Computed values

Pt/Os(0001) surface strained by −1% at 150 °C | RPBE | normalized first moment of the d-projected DOS: -2.61 eV | lowest exchange energy Eex with the second layer: 1.18 eV | E_ads,CO: -0.805 eV
Pd/Rh/Ir(111) under −0.9% strain | VASP (RPBE) | normalized first moment of the d-projected DOS: -1.96 eV | lowest exchange energy Eex with the second layer: 0.49 eV | signed deviation of OH from the scaling relation: 0.10 eV | oxygen reduction reaction (ORR) overpotential: 0.621 V
Rh3Ag/Rh(111) at 100 °C | RPBE | normalized first moment of the d-projected DOS: -1.67 eV | lowest exchange energy Eex with the second layer: 1.15 eV
Pt3Sn/Re/Pd(111) slab strained by +0.8% and held at 150 °C | RPBE | normalized first moment of the d-projected DOS: -2.78 eV | lowest exchange energy Eex with the second layer: 0.42 eV | E_ads,CO: -0.832 eV
Au on Pd(111) | VASP (RPBE) | normalized first moment of the d-projected DOS: -3.05 eV | lowest exchange energy Eex with the second layer: 0.18 eV | signed deviation of OH from the scaling relation: 0.16 eV | oxygen reduction reaction (ORR) overpotential: 0.857 V
Pd3Rh on Rh/Pt(111) | Our DFT code (PBE) | normalized first moment of the d-projected DOS: -2.11 eV
+2% strained Pt3Ag/Ru(0001) surface | Our DFT code (PBE) | normalized first moment of the d-projected DOS: -2.52 eV | lowest exchange energy Eex with the second layer: 1.17 eV | signed deviation of OH from the scaling relation: 0.02 eV | oxygen reduction reaction (ORR) overpotential: 0.794 V
Pt(111) at −1.5% strain | VASP (RPBE) | normalized first moment of the d-projected DOS: -2.04 eV | lowest exchange energy Eex with the second layer: 0.00 eV | signed deviation of OH from the scaling relation: 0.29 eV | oxygen reduction reaction (ORR) overpotential: 0.577 V | hydrogen overvoltage: 0.18 V
Pt/Ir(111) surface strained by +1.8% at 110 °C | VASP (RPBE) | normalized first moment of the d-projected DOS: -2.30 eV | lowest exchange energy Eex with the second layer: 0.49 eV | adsorbate–substrate stretch frequency of on-top CO: 484 cm⁻¹ | T_des: 325 K | adsorbed CO coverage: 0.25 ML
−1% strained Cu3Ni/Rh(111) surface | Our DFT code (PBE) | normalized first moment of the d-projected DOS: -2.12 eV | lowest exchange energy Eex with the second layer: 0.02 eV | signed deviation of OH from the scaling relation: -0.32 eV | oxygen reduction reaction (ORR) overpotential: 1.80 V
Pt/Rh(111) surface strained by +2% at 150 °C | Our DFT code (PBE) | normalized first moment of the d-projected DOS: -2.51 eV | lowest exchange energy Eex with the second layer: 0.30 eV | adsorbate–substrate stretch frequency of on-top CO: 483 cm⁻¹ | T_des: 404 K | adsorbed CO coverage: 0.48 ML
Pt/Pd/Ir(111), 110 °C | RPBE | normalized first moment of the d-projected DOS: -2.13 eV | lowest exchange energy Eex with the second layer: 0.04 eV